Relaxed structures from a DFT study of an O vacancy near the interface of orthorhombic HfO2(100) on amorphous SiO2

They can include metastable forms and reference structures, such as a clean host or a free molecule. Learned potentials proposed many of the starting structures, and made any amorphous part.

A periodic cell (Hf100O347Si74, charge -2), relaxed in HSE06:
521
Lattice="11.312 11.2991 0 -11.2096 11.2991 0 0 0 25.829" pbc="T T T"
O -1.613 7.966 0.017
O -0.091 10.209 0.038
O -1.563 19.266 0.015
O -0.045 21.509 0.033
O 2.879 6.004 0.162
O -6.319 7.632 0.226
O 4.944 7.628 0.223
O -4.498 12.372 0.153
O 6.764 12.367 0.153
O 2.933 17.302 0.154
O 0.348 6.765 0.325
O -4.021 8.844 0.265
O 7.241 8.845 0.264
O -1.937 13.204 0.292
O 9.324 13.201 0.292
O 0.401 18.066 0.319
O -8.817 10.914 0.387
O 2.447 10.915 0.395
O -6.338 15.449 0.416
O 4.927 15.446 0.417
Hf -2.187 4.112 0.962
Hf 1.094 4.962 0.987
Hf -8.822 13.13 0.957
Hf 2.446 13.129 0.962
Hf -2.133 15.416 0.961
Hf 1.147 16.264 0.985
Hf -7.717 9.294 1.106
Hf 3.549 9.295 1.113
Hf -0.011 8.567 1.203
Hf 0.038 19.868 1.2
Hf 4.618 5.867 1.307
Hf -4.459 10.68 1.271
Hf 6.802 10.679 1.276
Hf 4.667 17.163 1.305
Hf -3.071 7.375 1.407
Hf -0.792 11.905 1.439
Hf 10.47 11.903 1.44
Hf -5.34 14.093 1.359
Hf 5.926 14.091 1.361
Hf -3.018 18.675 1.408
O -2.508 10.709 1.748
O 8.749 10.712 1.763
O -6.996 12.905 1.784
O 4.272 12.904 1.796
O -0.343 14.993 1.847
O -0.398 3.692 1.851
O -4.708 6.187 1.879
O 1.855 8.425 1.897
O -4.653 17.482 1.877
O 1.903 19.722 1.892
O 0.935 1.086 2.444
O 2.004 3.383 2.434
O -5.961 10.046 2.397
O 5.305 10.053 2.414
O 0.989 12.384 2.449
O -3.55 14.618 2.419
O 7.714 14.616 2.416
O 2.058 14.679 2.438
O -2.41 5.587 2.574
O 3.18 5.561 2.647
O -7.119 7.866 2.65
O -1.383 7.9 2.558
O 4.154 7.87 2.647
O -2.357 16.886 2.569
O 3.23 16.856 2.643
O -1.332 19.202 2.557
O -0.274 10.188 2.671
O -4.763 12.309 2.721
O 6.516 12.302 2.726
O -0.221 21.484 2.662
O 0.707 6.118 2.94
O 0.76 17.419 2.931
O -3.79 8.647 2.975
O 7.467 8.647 2.98
O -8.255 10.679 3.014
O 3.017 10.68 3.03
O -5.933 15.32 3.015
O 5.332 15.316 3.016
O -1.501 1.613 3.111
O -1.451 12.917 3.106
Hf 0.248 2.824 3.623
Hf -4.229 5.089 3.648
Hf 2.419 7.297 3.623
Hf -6.63 11.804 3.607
Hf 4.654 11.81 3.625
Hf 0.305 14.131 3.622
Hf -4.178 16.396 3.648
Hf 2.453 18.595 3.626
Hf -2.028 9.655 3.715
Hf 9.234 9.658 3.72
Hf 3.408 4.055 4.016
Hf -1.002 6.267 4.023
Hf -5.633 8.549 3.967
Hf 5.637 8.563 3.986
Hf -10.014 10.824 3.986
Hf 1.255 10.835 3.982
Hf -3.3 13.1 4.02
Hf 7.969 13.095 4.038
Hf 3.463 15.355 4.019
Hf -0.949 17.574 4.027
O -0.967 4.212 4.514
O -5.453 6.496 4.476
O 5.805 6.507 4.472
O 1.241 8.751 4.495
O -3.206 11.051 4.52
O -7.73 13.265 4.452
O 3.541 13.263 4.471
O -0.918 15.511 4.511
O 1.293 20.056 4.501
O 8.066 11.049 4.583
O 0.509 1.269 5.013
O -1.739 8.069 5.044
O -6.224 10.308 5.008
O 5.041 10.317 5.038
O 0.551 12.58 5.016
O -3.952 14.849 5.043
O 7.32 14.844 5.034
O -1.684 19.367 5.039
O 2.732 5.799 5.106
O 2.787 17.099 5.099
O 1.658 3.532 5.208
O -2.83 5.795 5.204
O -7.331 8.039 5.239
O 3.914 8.047 5.227
O -0.597 10.335 5.24
O 1.721 14.828 5.211
O -2.774 17.093 5.188
O -0.584 21.641 5.218
O -5.064 12.587 5.304
O 6.189 12.586 5.292
O 0.168 6.51 5.716
O -4.342 8.789 5.671
O 6.927 8.806 5.695
O -8.806 11.044 5.708
O 2.441 11.048 5.715
O -2.095 13.312 5.742
O -6.57 15.541 5.708
O 4.696 15.551 5.707
O 0.226 17.788 5.704
O 9.168 13.298 5.764
Hf -2.208 4.052 6.297
Hf 4.55 6.322 6.272
Hf 0.061 8.595 6.255
Hf -4.453 10.844 6.271
Hf 6.827 10.867 6.317
Hf -8.938 13.087 6.263
Hf 2.36 13.089 6.288
Hf -2.157 15.362 6.285
Hf 4.599 17.609 6.275
Hf 0.085 19.913 6.29
Hf -3.187 7.39 6.59
Hf -7.657 9.618 6.607
Hf 3.606 9.635 6.604
Hf -0.897 11.927 6.6
Hf 1.397 16.409 6.647
Hf -3.116 18.688 6.599
Hf 1.347 5.111 6.655
Hf 10.351 11.877 6.658
Hf -5.394 14.164 6.654
Hf 5.872 14.157 6.666
O -4.869 6.213 7.108
O 1.9 8.499 7.11
O -0.323 15.242 7.145
O -4.819 17.437 7.069
O 1.973 19.747 7.101
O -0.376 3.968 7.166
O -2.634 10.787 7.153
O -7.117 13.032 7.173
O 4.152 13.021 7.221
O 8.606 10.788 7.339
O 0.797 1.185 7.577
O -1.407 7.931 7.623
O -5.896 10.191 7.625
O 5.341 10.203 7.647
O 0.873 12.428 7.579
O -1.345 19.172 7.603
O 3.138 5.64 7.67
O -3.617 14.7 7.694
O 7.633 14.759 7.671
O 3.186 16.93 7.665
O -0.083 21.473 7.676
O -2.515 5.671 7.821
O -7.002 7.931 7.846
O 4.266 7.942 7.817
O -0.275 10.173 7.787
O -2.475 16.928 7.808
O 1.974 3.386 7.907
O -4.739 12.438 7.941
O 6.536 12.505 7.88
O 2.022 14.671 7.91
O 0.76 6.237 8.331
O 7.423 8.361 8.315
O -3.771 8.535 8.317
O 0.814 17.51 8.339
O -1.542 1.75 8.427
O 3.054 10.744 8.37
O -8.232 10.769 8.352
O -1.485 13.033 8.402
O -5.984 15.229 8.412
O 5.276 15.257 8.409
Hf 0.17 2.869 8.929
Hf -4.334 5.166 8.889
Hf 2.503 7.396 8.852
Hf -2.074 9.697 8.855
Hf -6.521 11.916 8.922
Hf 0.22 14.174 8.92
Hf -4.307 16.508 8.881
Hf 2.534 18.678 8.851
Hf 4.853 11.853 8.996
Hf -10.108 10.762 9.109
Hf 1.21 10.793 9.127
Hf -1.058 17.729 9.136
Hf -1.089 6.4 9.172
Hf 8.689 9.797 9.194
Hf 3.404 4.003 9.329
Hf -5.586 8.653 9.274
Hf 5.659 8.755 9.28
Hf -3.331 13.207 9.317
Hf 3.465 15.279 9.334
Hf 7.944 13.097 9.38
O 1.195 8.729 9.614
O 1.262 20.025 9.635
O -5.579 6.565 9.677
O 5.681 6.588 9.666
O -0.972 4.348 9.824
O -0.935 15.623 9.803
O -3.041 11.208 9.926
O -7.702 13.239 9.961
O 3.566 13.22 9.966
O 0.616 1.208 10.076
O 0.646 12.532 10.085
O 2.715 5.792 10.222
O -1.704 8.137 10.21
O -6.125 10.421 10.215
O 2.778 17.094 10.229
O -1.654 19.422 10.226
O -0.609 10.339 10.321
O -0.631 21.634 10.297
O -2.885 5.95 10.373
O -3.947 14.995 10.378
O 7.314 14.982 10.395
O -2.828 17.237 10.356
O 3.844 8.125 10.465
O -7.395 8.153 10.517
O 4.849 10.383 10.481
O 1.591 3.517 10.597
O -5.061 12.743 10.593
O 6.168 12.764 10.582
O 1.646 14.823 10.601
O -4.294 8.913 10.944
O 7.167 8.996 10.85
O 0.02 6.561 10.996
O -6.578 15.579 11.029
O 4.675 15.579 11.039
O 0.052 17.844 10.976
O -9.018 10.798 11.109
O 2.158 10.823 11.093
O -2.114 13.495 11.117
O -2.158 2.228 11.152
Hf 4.45 6.375 11.385
Hf 0.169 8.649 11.412
Hf -2.199 15.549 11.441
Hf 4.5 17.665 11.409
Hf 0.145 19.953 11.379
Hf -2.258 4.258 11.464
Hf -9.067 12.825 11.476
Hf 2.214 12.843 11.474
Hf -4.56 10.92 11.631
Hf 6.71 10.953 11.557
Hf -1.258 11.712 11.638
Hf 9.949 11.715 11.639
Hf 1.233 5.254 11.82
Hf -3.043 7.537 11.813
Hf 1.273 16.561 11.81
Hf -2.964 18.807 11.81
O -4.894 6.329 12.141
Hf -5.324 14.334 12.071
Hf 5.946 14.352 12.092
O -4.828 17.649 12.103
O 1.864 8.26 12.242
Hf 3.422 9.54 12.174
Hf -7.948 9.445 12.267
O 1.836 19.508 12.276
O -0.446 3.997 12.499
O -2.83 11.054 12.545
O -0.398 15.28 12.482
O 0.301 1.493 12.582
O 8.411 11.06 12.568
O 0.324 12.783 12.593
O 3.016 5.794 12.785
O 3.048 17.095 12.798
O -1.375 8.166 12.853
O -0.304 10.307 12.9
O -7.756 12.333 12.931
O 3.536 12.276 12.895
O -2.438 17.068 12.948
O -1.321 19.431 12.873
O -0.251 21.571 12.88
O -2.493 5.798 12.961
O -6.121 10.361 13.03
O -6.655 7.706 13.14
O 4.622 7.727 13.08
O 5.209 10.34 13.097
O -5.138 12.558 13.097
O 6.127 12.584 13.08
O 1.894 3.31 13.236
O 1.944 14.567 13.24
O -3.768 15.087 13.194
O 7.512 15.099 13.214
Si 0.291 2.877 13.379
Si 0.331 14.172 13.384
Si -5.171 7.205 13.541
Si 6.096 7.22 13.505
O -3.985 8.249 13.517
O 7.284 8.257 13.476
O -6.666 14.726 13.563
O 4.582 14.724 13.569
O 0.816 5.875 13.736
Si -6.447 11.813 13.732
Si 4.853 11.797 13.736
O 0.843 17.131 13.742
Si -0.928 9.264 13.979
Si -0.89 20.556 13.977
Si -3.452 5.15 14.115
O 2.758 9.889 14.085
Si -3.418 16.437 14.096
O -8.537 9.845 14.156
Si 3.163 3.531 14.343
Si 2.298 6.141 14.265
Si 2.318 17.413 14.28
Si 3.205 14.81 14.353
O -4.783 6.001 14.601
O -4.742 17.307 14.563
O -0.25 2.688 14.843
O 0.355 8.734 14.787
O -0.216 13.994 14.847
O 0.366 20.028 14.83
O 2.898 4.908 15.137
O 2.587 7.46 15.122
Si 1.943 8.952 15.08
O -2.05 9.591 15.102
O 9.184 9.596 15.088
O 2.926 16.183 15.147
O 2.583 18.721 15.166
Si 1.944 20.213 15.152
O -6.475 11.98 15.365
O 4.821 11.997 15.366
O -8.371 13.672 15.438
O -2.544 16.283 15.448
O -2.568 4.989 15.459
O 2.9 13.653 15.451
O -10.826 11.6 15.956
O 0.439 11.616 15.957
Si -0.224 1.772 16.164
Si -0.186 13.076 16.17
Si -7.134 13.136 16.317
Si 4.152 13.137 16.323
O -1.739 7.349 16.431
O -1.732 18.652 16.417
O -6.183 14.458 16.494
O 5.088 14.47 16.506
Si -2.024 8.938 16.595
O 1.872 9.55 16.615
O -1.736 12.869 16.582
O 9.536 12.878 16.573
Si -2.019 20.243 16.581
Si -1.86 5.766 16.695
O -9.442 9.519 16.68
Si -1.839 17.068 16.682
O -0.469 5.011 17.037
O -0.444 16.318 17.029
Si 0.632 10.459 17.097
Si 0.63 21.756 17.117
O 0.558 2.627 17.291
O 0.591 13.936 17.297
O -3.751 14.39 17.269
O 7.525 14.385 17.283
O -3.442 9.151 17.41
O 7.767 9.153 17.39
O -0.773 9.655 17.357
O -0.783 20.964 17.365
Si -5.21 14.893 17.702
Si 6.068 14.9 17.711
O -7.557 12.708 17.832
O 3.736 12.703 17.839
Si -2.561 13.48 17.821
Si 8.72 13.475 17.822
Si -0.204 3.804 18.095
O -2.643 5.569 18.081
Si -0.176 15.116 18.092
O -5.156 16.465 18.111
O 6.132 16.473 18.118
O -2.62 16.87 18.068
O -10.367 11.29 18.476
O 0.975 11.259 18.471
O -1.558 3.096 18.674
O -3.213 12.278 18.666
O 8.091 12.258 18.66
O -1.53 14.406 18.67
Si -4.166 8.911 18.866
Si 7.052 8.913 18.851
Si -3.935 5.81 18.976
O -5.684 14.067 19.005
O 5.596 14.076 19.016
Si -3.912 17.111 18.963
O 5.439 9.055 19.149
O -5.782 9.052 19.152
O 0.672 4.309 19.327
O -3.941 7.379 19.275
O 7.279 7.38 19.254
Si -6.985 13.161 19.296
Si 4.299 13.163 19.303
O 0.704 15.621 19.32
O 1.261 6.882 19.67
O 1.334 18.18 19.664
O -3.458 9.945 19.889
O 7.767 9.937 19.876
Si 0.352 10.926 19.922
Si -2.772 11.4 19.941
Si 0.388 22.219 19.944
O -1.193 11.283 19.951
Si 8.473 11.381 19.953
O 0.614 20.643 20.048
O 0.524 9.345 20.068
O 10.046 11.225 20.053
O -6.527 11.849 20.091
O 4.765 11.859 20.107
O -3.813 5.063 20.395
Si 1.162 5.419 20.357
O -8.167 8.701 20.378
O 3.064 8.707 20.385
O -7.933 13.967 20.354
O 3.339 13.965 20.353
O -3.775 16.371 20.384
Si 1.208 16.721 20.353
Si 1.61 19.511 20.546
Si 1.531 8.214 20.554
Si -6.561 8.781 20.572
Si 4.671 8.781 20.574
O 2.636 5.098 20.896
O 2.675 16.384 20.901
O -10.212 11.743 21.118
O 1.033 11.741 21.121
O 8.025 12.191 21.25
O -6.136 15.634 21.207
O 5.12 15.652 21.206
O -6.056 7.44 21.326
O 5.182 7.44 21.325
O -3.181 12.193 21.262
Si 3.557 3.897 21.41
Si 3.609 15.194 21.411
O 0.233 16.815 21.645
O 0.191 5.5 21.654
O -6.194 9.926 21.66
O 5.044 9.921 21.666
Si -6.527 11.492 21.673
Si 4.729 11.491 21.686
Si -4.634 15.922 21.671
Si 6.625 15.92 21.676
O 1.057 7.921 22.076
O 1.126 19.224 22.068
O -3.964 14.573 22.229
O 7.274 14.564 22.24
O -7.943 11.747 22.344
O 3.305 11.754 22.334
Si -3.957 12.979 22.401
Si 7.283 12.971 22.413
Si -9.516 11.961 22.545
Si 1.734 11.962 22.544
O -5.455 12.387 22.48
O 5.791 12.371 22.523
O -4.761 5.775 22.81
Si 0.454 6.603 22.82
O -4.716 17.078 22.803
Si 0.51 17.912 22.813
Si -5.795 7.024 22.873
Si 5.456 7.027 22.871
O 3.345 3.663 23.002
O 3.401 14.954 23.003
O 1.379 2.132 23.139
O 1.425 13.433 23.142
O 4.083 6.688 23.628
O -10.015 10.878 23.65
O 4.139 17.986 23.623
O -0.905 6.743 23.671
O -5.095 8.222 23.73
O 6.16 8.225 23.727
O 1.246 10.879 23.655
O -0.847 18.054 23.668
O 1.622 6.214 23.842
O -3.136 12.711 23.77
O 8.129 12.705 23.768
O 1.677 17.511 23.833
Si 2.496 2.845 24.123
Si 2.547 14.141 24.125
Si 2.881 18.249 24.648
Si 2.828 6.951 24.655
O -7.91 13.032 24.945
O 3.35 13.027 24.947
O 2.716 19.773 25.145
O 2.664 8.475 25.153
Si -5.397 8.672 25.237
Si 5.864 8.671 25.237
Si -10.116 11.057 25.238
Si 1.15 11.058 25.243
Si -1.11 6.423 25.265
Si -3.309 13.22 25.267
Si 7.953 13.215 25.266
Si -1.057 17.725 25.26
O 1.866 3.57 25.486
O -0.62 4.783 25.524
O 1.921 14.868 25.488
O -0.569 16.085 25.52
O -6.065 10.094 25.622
O 5.193 10.091 25.631
O -3.797 14.716 25.62
O 7.465 14.712 25.616
O 0.58 1.221 25.751
O -2.659 5.881 25.806
O 0.635 12.521 25.757
O -2.606 17.183 25.801
